According to DFT-LDA, SnTiS3Se in P3m1, no. 156 has an elastic constant C44 of 13.44 GPa and a VRH Poisson's ratio of 0.236.